DFT results

HgC4N2H4Br2 (C2/m), neutral C vacancy, 26-atom cell by DFT-LDA -> largest on-site spin moment 0.587 μ_B
Co1 Mn2 O6 (C2/m), 2D slab, 1 ML by HSEsol (remark: not the ground state) -> largest on-site spin moment 2.804 μ_B